Compound, Case, Method, Remark, "Infrared intensity (per cell, field normal to the surface) [km/mol]"
low-cristobalite SiO2(101) (single-silanol coverage: 4.9 nm⁻²), "band of the Si-O stretch of OH bonded to Si (mixed with the motion of the slab's own bonds; the 2nd highest in wavenumber of 3 such; one mode per cell) at the reacting site after the step O-H* + Si(nPr)(OMe)3 → O-Si(nPr)(OMe)2* + MeOH, 1.6 nm² cell", r2SCAN+rVV10, not checked against measurements; the product may have lower forms, 150
"Si(100)-(2×1), with one H on each dimer atom", "band of the antisymmetric Si-O stretch of O bonded to C and Si (mixed with the skeletal bend at Si bonded to C, two O and Si; one mode per cell) at the reacting site after the step Si-H* + Si(nPr)(OMe)3 → Si-Si(nPr)(OMe)2* + MeOH, 1.2 nm² cell", PBEsol, not checked against measurements; the product may have lower forms, 8.7